r2SCAN+D3(BJ) gives WVS₂Se₂ [P-6m2, #187] a net spin moment of 0.17 Bohr magnetons per atom. MACE-MPA-0 (machine-learned potential) predicts that CsKO [R3m, #160] (remark: doubtful: it relaxed to a cell whose proportions differ from the given one's by over 8%) has an elastic stiffness coefficient c44 of 1.04 GPa and a Voigt-Reuss-Hill Poisson ratio ν_VRH of 0.312.